DFT results

[PBEsol+DMFT] MnNi5 (No. 189), (0001) in-plane biaxial strain of -2.25%: max. long-lived d moment (PM state) = 3.233 μ_B, maximum equal-time d-shell moment = 3.464 μ_B
[PBEsol+DMFT] CCa2GaNi6 (No. 166): max. long-lived d moment (PM state) = 0.040 μ_B, maximum equal-time d-shell moment = 0.985 μ_B, quasiparticle mass enhancement 1/Z = 1.287
[PBEsol+DMFT] NbO (P4/nmm): max. long-lived d moment (PM state) = 0.142 μ_B, maximum equal-time d-shell moment = 1.582 μ_B, quasiparticle mass enhancement 1/Z = 1.125
[PBEsol+DMFT] pyrochlore Mo2O7Y2: max. long-lived d moment (PM state) = 1.678 μ_B, maximum equal-time d-shell moment = 2.149 μ_B, quasiparticle mass enhancement 1/Z = 4.439
[PBEsol+DMFT] Cu4MnS5 (No. 82), (001) in-plane biaxial strain of +1%: max. long-lived d moment (PM state) = 1.469 μ_B, maximum equal-time d-shell moment = 2.426 μ_B, quasiparticle mass enhancement 1/Z = 2.630
[PBEsol+DMFT] AuCu2GaS4 (No. 42): max. long-lived d moment (PM state) = 0.019 μ_B, maximum equal-time d-shell moment = 0.419 μ_B, quasiparticle mass enhancement 1/Z = 1.007
[PBEsol+DMFT] BaV3O8 (C2/m): max. long-lived d moment (PM state) = 0.923 μ_B, maximum equal-time d-shell moment = 1.529 μ_B
[PBEsol+DMFT] Sr2LuFeO6 (Fm-3m), +2% biaxial strain in the (001) plane, other dimensions held (remark: not the ground state): max. long-lived d moment (PM state) = 2.944 μ_B, maximum equal-time d-shell moment = 3.197 μ_B
[PBEsol+DMFT] Fe7Si (No. 139): max. long-lived d moment (PM state) = 2.200 μ_B, maximum equal-time d-shell moment = 2.518 μ_B
[PBEsol+DMFT] T′-La2CuO4 (I4/mmm), +0.8% biaxial strain in the (100) plane: max. long-lived d moment (PM state) = 0.148 μ_B, maximum equal-time d-shell moment = 0.725 μ_B, quasiparticle mass enhancement 1/Z = 1.434
[PBEsol+DMFT] PtPdLiGa (P4mm): max. long-lived d moment (PM state) = 0.009 μ_B, maximum equal-time d-shell moment = 0.654 μ_B, quasiparticle mass enhancement 1/Z = 1.006
[PBEsol+DMFT] NiO4W (No. 13), +1.5% strain applied along the [010] axis: max. long-lived d moment (PM state) = 1.853 μ_B, maximum equal-time d-shell moment = 1.897 μ_B
[PBEsol+DMFT] NScTi2 (No. 194), same cell size and shape as Zr2ScN: max. long-lived d moment (PM state) = 0.204 μ_B, maximum equal-time d-shell moment = 1.580 μ_B, quasiparticle mass enhancement 1/Z = 1.138
[PBEsol+DMFT] ZnCuSn2O6 (R3): max. long-lived d moment (PM state) = 0.932 μ_B, maximum equal-time d-shell moment = 0.970 μ_B
[PBEsol+DMFT] Fe7Pd5Pt2 (No. 123), same cell size and shape as Fe7Pt2Ni5: max. long-lived d moment (PM state) = 2.393 μ_B, maximum equal-time d-shell moment = 2.675 μ_B
[PBEsol+DMFT] NiAuAgIn2 (P3m1): max. long-lived d moment (PM state) = 0.116 μ_B, maximum equal-time d-shell moment = 0.977 μ_B, quasiparticle mass enhancement 1/Z = 1.275